Task: estimate the r²SCAN shifted to the HSE06 gap result for CsHgRhF6 (P312, No. 149).
Answer: n(E ⊥ c) at 589 nm 1.65 and refractive index at 589 nm for light polarized along c 1.54

Q: What does r²SCAN+U give for ZnCr3O(PO4)3 (P21/m)?
A: The average atomic basin volume of zinc from Bader analysis is 11.1 Å3, the average atomic basin volume of chromium from Bader analysis is 8.1 Å3, the average atomic basin volume of phosphorus from Bader analysis is 2.8 Å3 and the average atomic basin volume of oxygen from Bader analysis is 14.3 Å3.

Task: estimate the r2SCAN result for ordered Hf0.25Ti0.75Fe (P4/mmm, No. 123).
Answer: color coordinate L* 81, CIELAB a* 1, CIELAB yellow-blue coordinate b* 0.00 and chroma (C*ab) 1

Task: estimate the r²SCAN+rVV10 result for Ba2MgBiSb (Cmc21, No. 36).
Answer: splitting of the top two valence bands 0.02 eV

Task: estimate the HSE06 result for C2H3N3O5SZn2 (Pnma, No. 62).
Answer: calculated smallest valence-to-conduction band separation at the same k-point 6.50 eV and calculated band gap with SOC 6.50 eV

Q: What does r²SCAN+rVV10 give for LaZnInSe3 (Pnma)?
A: The volume is 26.4 Å³ per atom.

Task: estimate the HSE06 result for NASICON-type RbZr2(PO4)3.
Answer: calculated E_gap 6.33 eV

Task: estimate the r²SCAN+rVV10 shifted to the HSE06 gap result for GdErCl6 (C2, No. 5).
Answer: long-wavelength limit of the optical refractive index n∞ 1.70, electronic contribution to the dielectric constant 2.90, n at 589 nm 1.72, Δn (long-wavelength limit) 0.030, Δn(589 nm) 0.032 and Abbe number 46

Q: What does r²SCAN+rVV10 give for RhSeCl (P3m1)?
A: The average atomic basin volume of rhodium from Bader analysis is 14.8 Å3, the average atomic basin volume of selenium from Bader analysis is 23.6 Å3 and the average atomic basin volume of chlorine from Bader analysis is 23.5 Å3.

Task: estimate the r2SCAN result for LaAuSi2 (Cmcm).
Answer: Im ε_inter at ħω = 0.5 eV 49, Im ε_inter at ħω = 0.75 eV 30, Im ε_inter at ħω = 1 eV 25, Im ε_inter at ħω = 1.25 eV 29, Im ε_inter at ħω = 1.5 eV 24 and Im ε_inter at ħω = 2 eV 20

Task: estimate the r2SCAN result for Heusler LiPd2Ge.
Answer: 11 component of the elastic stiffness tensor in Voigt notation 148 GPa, 12 component of the elastic stiffness tensor in Voigt notation 129 GPa and 44 component of the elastic stiffness tensor in Voigt notation 71.6 GPa

Q: What does r²SCAN+rVV10 give for Na3LaS3 (R-3, No. 148)?
A: The formation energy from the elements is -1.70 eV per atom.

Q: What does r2SCAN give for Li2Ti2RhIrGa2 (P-4m2, No. 115)?
A: The mean Bader charge on lithium atoms is 0.83 e, the mean Bader charge on titanium atoms is 1.34 e, the mean Bader charge on rhodium atoms is -1.82 e, the mean Bader charge on iridium atoms is -2.21 e and the mean Bader charge on gallium atoms is -0.15 e.

Task: estimate the r2SCAN result for Sc3GaS (Pnma).
Answer: partial DOS of Sc 3d states at EF per eV and Sc atom 0.69, partial DOS of Ga 4s states at EF per eV and Ga atom 0.007, partial DOS of Ga 4p states at EF per eV and Ga atom 0.18 and partial DOS of S 3p states at EF per eV and S atom 0.026

Q: What does HSE06 give for BaCr(AsO4)2 (C2/m)?
A: The maximum magnitude of the atomic-sphere moment μ(Cr) is 1.70 μB.

Q: What does r2SCAN give for ordered AgGa0.5Al1.5 (P21/m, No. 11)?
A: The EFG tensor eigenvalue Vzz for Ga is 9.85 ×10²¹ V/m², the Ga-site field-gradient asymmetry parameter is 0.11, the absolute value of eQV_zz/h at the gallium nucleus is 40.7 MHz and the position of the highest-frequency peak in the gallium NQR spectrum is 20.4 MHz.

Q: What does r2SCAN give for LaHfTa3O11 (C2, No. 5)?
A: The formation energy from the elements is -3.41 eV per atom.

Q: What does r2SCAN give for La8Au2In (C2/m, No. 12)?
A: The ωp is 2.00 eV, the root-mean-square Fermi velocity is 2.17 ×10⁵ m/s, the electrical resistivity times electron MFP is 29.0 ×10⁻¹⁶ Ω m², the plasma frequency along the direction where it is lowest is 1.72 eV, the maximum plasma frequency is 2.18 eV and the electrical resistivity times electron mean free path (ρ·λ) for transport along the best axis is 25.5 ×10⁻¹⁶ Ω m².

Q: What does r2SCAN give for BaYCo4P4 (P4/mmm, No. 123)?
A: The partial DOS of Ba 5d states at EF per eV and Ba atom is 0.36, the partial DOS of Y 4d states at EF per eV and Y atom is 0.40, the partial DOS of Co 3d states at EF per eV and Co atom is 0.59 and the partial DOS of P 3p states at EF per eV and P atom is 0.23.

Q: What does r2SCAN give for Ti2FeIr2AgAl2 (P-4m2)?
A: The magnetization M is 0.00 μB per atom.

Task: estimate the r²SCAN+rVV10 result for TlBiOSe (P4/nmm).
Answer: formation energy from the elements -0.83 eV per atom

Task: estimate the r²SCAN+rVV10 result for In2SiSe3 (P-1, No. 2).
Answer: pressure coefficient of the band gap dE_g/dP -160 meV/GPa, calculated ∂Eg/∂(ln V) 2.97 eV, calculated dE_g^dir/d ln V 2.91 eV and incompressibility K 18.6 GPa

Q: What does r2SCAN give for LaIrSi3 (I4mm, No. 107)?
A: The formation energy from the elements is -0.89 eV per atom.

Q: What does r2SCAN give for Ca3AuGa2 (Cmmm, No. 65) (remark: elastically unstable)?
A: The 44 component of the elastic stiffness tensor in Voigt notation is 35.4 GPa, the 55 component of the elastic stiffness tensor in Voigt notation is 40.7 GPa and the 66 component of the elastic stiffness tensor in Voigt notation is -6.1 GPa.